Calculated properties

Q: What does HSE03 give for La₂ScAlO₆ (P4/mmm)?
A: The calculated smallest valence-to-conduction band gap at the same k-point is 4.091 eV.